## rhombohedral SrZr4(PO4)6 (R-3), (0001) slab, Zr termination above 3 O
r2SCAN meta-GGA results
surface energy γ: 0.88 J/m2

## Ni3P (I-4), (101) surface, ending in P over Ni
r2SCAN meta-GGA results
work function φ: 4.96 eV

## BaTiSe3 (P63/mmc), (10-11) surface, ending in half a plane of Se over BaSe
r2SCAN+rVV10 results
work function φ: 5.13 eV

## rhombohedral Au3SbS3 (R3c), H interstitial (H_i)
r2SCAN with HSE06 band edges results
zero-phonon line for hole capture in charge state 0: 1.46 eV
structural relaxation energy after a defect of charge 0 captures a hole: 0.17 eV
mean phonon energy ħω for hole capture at q = 0: 27 meV
classical activation energy for non-radiative capture of a hole by the defect with charge 0: 2.44 eV
PL peak position for radiative hole capture by the 0 charge state: 1.29 eV
spectral width of the emission at T = 300 K (h⁺ capture, initial q = 0): 0.23 eV